DFT results

According to ωB97M-V/SMD//B3LYP-D4 with no outer waters, [Pd(C2H6NO)(H2O)2]+ in water (square planar, singlet, ligand bound by 1 alcohol O and 1 amine N; ligand, in any protonation state: ethanolamine) has an IAO partial charge of Pd of 0.92 e, an intrinsic atomic orbital charge on the ethanolamine ligand of -0.24 e, an IAO group charge averaged over the water ligands of 0.16 e and a max q_IAO(H) of 0.445 e.